{"compound": "a-InGaZnO (In:Ga:Zn = 3:2:1)", "system": "O atom (bonded to 2 In, 1 Ga and 1 Zn; 3.93 Å from the defect) at interstitial H (charge -1; as a hydroxyl; nearest metals Ga at 2.4 Å, Ga at 2.5 Å, In at 2.6 Å, In at 2.9 Å and Ga at 3.3 Å)", "method": "r²SCAN", "remark": "such values missed their lab check; a learned potential made the glass; metals trap two of the electrons, and in HSE06 such forms are almost never as stable as charge +1", "¹⁷O C_Q [MHz]": 3.07, "quadrupole asymmetry parameter η": 0.52}
{"compound": "clean Ge(001)-(2×1) surface", "system": "reaction AsH3(g) → AsH2* + H* (dissociative adsorption; AsH2 goes to the Ge atom and H to the P atom) at the two atoms of one dimer (bare Ge and bare P), 2.56 nm² surface cell", "method": "HSE06-D3(BJ)//r2SCAN+rVV10", "remark": "r2SCAN+rVV10 missed its lab check on barriers; its electronic state is in doubt", "ΔE‡ measured from the infinitely separated reactants [eV]": -0.08, "backward reaction barrier [eV]": 1.57}
{"compound": "Rh(111) (clean surface)", "system": "C atom (in CH2; bonded to 2 H, and to 3 Rh of the surface) of the adsorbed product of the step Me* → CH2* + H* (earlier: Me is adsorbed alone), θ = 1.01 nm⁻²", "method": "r2SCAN on r2SCAN+rVV10 geometries", "remark": "the product may have lower forms", "initial-state Bader charge of C (no core hole) [e]": -0.37, "QTAIM charge of C in the presence of the core hole, including the hole's charge [e]": -1.00, "adsorbate's uptake of Bader electrons in response to core ionisation (overstates the charge transfer)": 1.05}
{"compound": "hydroxylated α-Al2O3(0001), with 15.3 bridging OH per nm²", "system": "C atom (in a molecule with no bond to the surface; bonded to 3 H and C; one of 6 alike) of intact adsorbed 2,2,6,6-tetramethyl-3,5-heptanedione (enol), coverage 0.73 per nm²", "method": "r2SCAN on r2SCAN+rVV10 geometries", "initial-state Bader charge of C (no core hole) [e]": 0.02, "QTAIM charge of C in the presence of the core hole, including the hole's charge [e]": -1.09, "adsorbate's uptake of Bader electrons in response to core ionisation (overstates the charge transfer)": 0.06, "CLS_max − CLS_min for C 1s over like atoms (initial state) [eV]": 0.63}
{"compound": "interstitial B near the interface of SiO2 on Si3N4", "system": "1.1 Å into the amorphous Si3N4 from interface 2, bonded to 1 N + 2 O at charge +3, bonded to 1 N + 1 O + 1 Si at charge -1", "method": "HSE06", "remark": "one site in one model; includes a wider rearrangement of the stack; its rebonding leaves an atom further out short of a bond; the defect moves or rebonds away from this site; this method missed its lab check", "U_eff (q = +2) [eV]": -1.25, "U_eff (q = +1) [eV]": 2.29}
{"compound": "amorphous In-Ga-Zn oxide (In:Ga:Zn = 2:1:2)", "system": "O atom (bonded to 2 Ga and 1 Zn; 3.17 Å from the defect) at interstitial H (charge -1; as H on metal; nearest metals Zn at 1.7 Å, Ga at 2.0 Å, Zn at 2.0 Å, Ga at 3.1 Å and Zn at 3.2 Å)", "method": "r²SCAN", "remark": "not checked against measurements; a learned potential made the glass; usually not the lowest form at this charge; without the cell's charged background, about 0.2 eV higher per unit of positive charge; with the core hole its sign may differ", "initial-state oxygen 1s core-electron binding energy minus its mean value in the film without defects [eV]": -0.09, "initial-state oxygen 1s core-electron binding energy minus that of the same atom without the defect [eV]": 0.04}
{"compound": "Nb", "space_group": "Im3̄m", "system": "Bi solute substituting for Nb at the screw dislocation with Burgers vector 1/2⟨111⟩, 1/2⟨111⟩ dislocation, line along ⟨111⟩, one defect every 8.5 Å along the dislocation", "method": "PBEsol", "Bi nearest-neighbour distance at the dislocation core [Å]": 2.85, "net charge of Bi at the dislocation core from Löwdin population analysis [e]": -0.06, "separation between the most favourable binding site and the centre of the dislocation core [Å]": 3.2, "excess Voronoi volume of the lowest-energy site, evaluated in the undecorated dislocation core [%]": 0.8}
{"compound": "bare HfO₂(1̄11) slab of the monoclinic polymorph", "system": "reaction SiCl3* → SiCl2* + Cl* (further dissociation; following Si2Cl6 → SiCl3* + SiCl3*; the grafted Si is bonded to one O of the surface; SiCl3 = trichlorosilyl), 1.31 nm² surface cell", "method": "HSE06-D3(BJ)//r2SCAN+rVV10", "remark": "not checked against measurements", "energy change of the reaction [eV]": -0.04, "ΔE_rxn, product at the best site found [eV]": -0.35}
{"compound": "Os", "space_group": "P6₃/mmc", "system": "Ru_Os at the (0001) I2 stacking fault", "method": "PBEsol on r2SCAN geometries", "remark": "not checked against measurements", "segregation energy at the site closest to the fault plane (negative = bound) [eV]": -0.031}
{"compound": "luzonite Ga₃AlAs₄", "system": "Cl in an interstitial position (Clᵢ), ordered structure, atoms exchanged with the bulk elements", "method": "HSE06", "remark": "a lower state may be missing; not checked against measurements", "defect formation energy at mid-gap [eV]": 1.87, "most stable charge state with the Fermi level at midgap [e]": 1, "defect formation energy ΔHD,q (q = +1, EF = EV) [eV]": 1.03, "defect formation energy ΔHD,q (q = -1, EF = EV) [eV]": 3.03}
{"compound": "wurtzite GaN", "space_group": "P63mc", "system": "Cd on Ga's site next to Cd on Ga's site, net spin 3 μB at charge +1 and 2 μB at charge 0", "method": "HSE06", "remark": "the spin is unsure", "offset ΔQ of the potential energy curve minima for charge states +1 and 0 [amu^½ Å]": 1.27, "largest single-atom relaxation between charge states +1 and 0 [Å]": 0.06}
{"compound": "AlN", "system": "Hf-Hf pair (Hf_Al–Hf_Al), charge 0, spin 1, about Cs symmetry, nucleus: Al with 4 N at 1.88 to 1.89 Å, 3.27 Å from the atom with the most spin, mean of 2 alike", "method": "HSE06", "remark": "the ground state is unsure", "²⁷Al quadrupolar coupling constant [MHz]": 1.67, "η": 0.44, "atomic spin population (Voronoi partitioning) [electrons]": 0.008, "spin-up minus spin-down s occupation in the atom's PAW sphere [electrons]": 0.002, "net p-electron spin within the atom's projector augmented-wave sphere [electrons]": 0.003, "integrated d spin density inside the atomic PAW sphere [electrons]": 0.001}
{"compound": "N(CH₃)₂* dissociation to CH₃NCH₂* + H* on the (110) face of Al-terminated D0₂₃ (ZrAl3-type) ZrAl₃", "method": "harmonic transition-state theory on optB88-vdW//rev-vdW-DF2", "remark": "the same calculation in rev-vdW-DF2 missed its lab check on barriers", "decadic logarithm of the forward rate coefficient in s⁻¹ at 200 °C": -1.1, "decadic logarithm of the forward rate coefficient in s⁻¹ at 300 °C": 1.4, "decadic logarithm of the forward rate coefficient in s⁻¹ at 400 °C": 3.3, "log10 kb (s⁻¹ per site, unit coverages) at 300 °C": 8.8}
{"compound": "MgO", "system": "Zr atom occupying a Mg lattice site (Zr_Mg), charge +1, spin 1/2, about D4h symmetry, nucleus: O with 1 Zr at 2.10 Å and 5 Mg at 2.13 to 2.17 Å, 2.1 Å from the atom with the most spin, mean of 2 alike", "method": "HSE06", "isotropic hyperfine interaction with the oxygen-17 nucleus [MHz]": 1.85, "¹⁷O anisotropic HFCC A_aniso (A∥ = A_iso + 2A_aniso) [MHz]": -0.66, "e²qQ/h for ¹⁷O [MHz]": 1.03, "η": 0.00, "atomic spin population (Voronoi partitioning) [electrons]": 0.003, "net p-electron spin within the atom's projector augmented-wave sphere [electrons]": -0.008}
{"compound": "near-interfacial V_O defect with one H atom added, a-HfO₂ on a-InGaZnO₄", "system": "1.9 Å deep in a-HfO₂, measured from interface 1", "method": "r²SCAN", "remark": "one site in one model; includes a wider rearrangement of the stack; a lower structure may be missing; the passivant doesn't stay bonded at the defect; not checked against measurements", "binding energy of H relative to a free H atom (positive if bound), Fermi level at the VBM of amorphous InGaZnO₄ [eV]": 5.08, "H binding energy with EF at midgap of a-InGaZnO₄ (free-atom reference, positive = bound) [eV]": 4.33, "detachment energy of hydrogen as a free atom when the Fermi level lies at the conduction band edge of amorphous InGaZnO₄ [eV]": 3.57}
{"compound": "individual Al atom on the (0001) surface of Zr", "method": "PBEsol", "nearest-neighbour distance to Zr at the saddle point for the most facile hop [Å]": 2.69, "height above the topmost atom of the clean surface at the saddle point of the lowest-barrier hop [Å]": 1.99, "size of the adatom's Hirshfeld spin moment at the activated state of the easiest hop [μB]": 0.00}
{"compound": "InGaZnO₄ (space group R3m) with 4% Sn substitution on the Zn sublattice (4.9×10²⁰ cm⁻³)", "system": "Ga/Zn layer-ordered crystal, periodic neutral dopants, pristine r2SCAN cell, no SOC", "method": "r²SCAN", "remark": "not checked against measurements", "free-electron density normalized to the dopant density (n/N_dop)": 2}
{"compound": "near-interfacial silicon vacancy in a SiO₂/Si₀.₇₅Ge₀.₂₅ heterostructure ((001) orientation, Si₀.₇₅Ge₀.₂₅ strained in plane to match silicon)", "system": "Si₀.₇₅Ge₀.₂₅ side of interface 1, d = 2.2 Å, NN = 1 Ge + 3 Si", "method": "r²SCAN", "remark": "one site in one model; includes a wider rearrangement of the stack; the carrier is trapped on other atoms nearby; its rebonding leaves an atom further out short of a bond; not converged with the cell's size; the same calculation in HSE06 missed its lab check", "U_eff (q = 0) [eV]": 1.22, "U_eff (q = -1) [eV]": 0.18}
{"compound": "TaN/o-Hf₀.₅Zr₀.₅O₂/TaN stack in short circuit ((001)-oriented Pca2_1 film, Ta-terminated (111) electrodes)", "system": "8 cation planes thick, ordered alloy, rock-salt TaN strained to fit the film, abrupt single-domain model, polarization counted from cubic fluorite, with 1/2 H added for each outermost cation at its top interface", "method": "r2SCAN+rVV10", "remark": "not checked against measurements; an electrode reconstructed", "difference in electron barrier height averaged over both contacts (upward minus downward polarisation) [eV]": -0.38, "excess energy of the P↑ state over the P↓ state [J m-2]": -0.26, "top-electrode voltage at which both polarization states are equally stable (to first order) [V]": 0.22}
{"compound": "a-InGaZnO (In:Ga:Zn = 1:4:1)", "system": "Zn atom (bonded to 5 O; to 4 O without the defect; 3.08 Å from the defect) at an O vacancy with one H 2.6 Å away (charge -1; as H on metal; the missing O was bonded to 1 In and 2 Ga; the metals nearest to the vacant site are Ga at 1.4 Å, In at 1.9 Å, Ga at 2.1 Å, Zn at 3.1 Å and Ga at 3.4 Å)", "method": "r²SCAN", "remark": "such values missed their lab check; a learned potential made the glass; metals trap two of the electrons, and in HSE06 such forms are almost never as stable as charge +1", "QCC C_Q for Zn-67 [MHz]": 15.5, "quadrupole asymmetry parameter η": 0.78}
{"compound": "a-GaZnO (Ga:Zn = 1:1)", "system": "Ga atom (bonded to 4 O; 3.00 Å from the defect) at an O vacancy (charge +2; the missing O was bonded to 2 Ga and 1 Zn; nearest metals Ga at 3.0 Å, Zn at 3.0 Å, Ga at 3.0 Å, Ga at 3.0 Å and Ga at 3.7 Å)", "method": "r²SCAN", "remark": "not checked against measurements; a learned potential made the glass; includes a lasting rearrangement of the glass; without the cell's charged background, about 0.2 eV higher per unit of positive charge; with the core hole its sign may differ", "initial-state gallium 1s core-electron binding energy minus its mean value in the film without defects [eV]": 0.23, "initial-state gallium 1s core-electron binding energy minus that of the same atom without the defect [eV]": 0.11}
{"compound": "BN", "space_group": "F4̄3m", "system": "Si-Si pair (Si_B–Si_B), q = +1, S = 1/2, approximately C_2v symmetry", "method": "HSE06", "total net spin on boron atoms [electrons]": 0.23, "total net spin on nitrogen atoms [electrons]": 0.34, "total net spin on silicon atoms [electrons]": 0.43}
{"compound": "Ir interstitial in a-Ta₂O₅", "system": "charge state +3, EF at midgap, averaged over the lowest-energy site of each cell", "method": "r²SCAN", "remark": "not checked against measurements; a learned potential made the glass", "heat of solution relative to bulk Ir [eV]": 2.17, "E_sol (ref. free Ir atom) [eV]": -4.93}
{"compound": "glassy SnO₂", "system": "one Ar atom, at one cell's bottleneck, in a ring of 5 Sn and 5 O atoms, centred 1.46 Å from the nearest atom of the undisturbed glass, closest contact Ar to O 2.46 Å", "method": "r2SCAN on r2SCAN+rVV10 geometries", "remark": "not checked against measurements; a learned potential made the glass; bonds of the glass change", "permeation barrier (highest point on the lowest-barrier path through the glass, relative to the free gas) [eV]": 4.31, "diffusion barrier (highest point on the lowest-barrier path through the glass, relative to the lowest-energy site) [eV]": 2.95}